DFT results

We ran PBEsol on perovskite BaTiO3 with 6 Hf for Ti in 8 formula units (one quasi-random cell, stress-free, space group P4mm, pseudocubic axes a ≤ b ≤ c) (remark: the same calculation in r2SCAN+rVV10 missed its lab check; the cell is polar, so this may be a frozen ferroelectric's response; its symmetry isn't settled) and found that its frequency of the soft mode polarized along a is 82 1/cm, its wavenumber of the soft transverse optical phonon polarised along b is 82 1/cm, its soft-mode frequency ωs in the c direction is 110 1/cm, its relative contribution of the soft mode to the lattice dielectric constant along a is 0.27, its relative contribution of the soft mode to the lattice dielectric constant along b is 0.27 and its relative weight of the soft mode in the phonon part of the permittivity (E ∥ c) is 0.32.
When TiO2 in the rutile structure with Ge occupying 1 of the Ti sites in 16 formula units (stress-free, space group Fmmm, the ideal rutile cell's axes a ≤ b) is calculated with PBEsol (remark: the same calculation in r2SCAN+rVV10 missed its lab check; undoped rutile TiO2 comes out much too soft), the frequency of the soft mode polarized along a is 60 1/cm, the wavenumber of the soft transverse optical phonon polarised along b is 60 1/cm, the soft-mode frequency ωs in the c direction is 49 1/cm, the relative contribution of the soft mode to the lattice dielectric constant along a is 0.10, the relative contribution of the soft mode to the lattice dielectric constant along b is 0.10 and the relative weight of the soft mode in the phonon part of the permittivity (E ∥ c) is 0.70.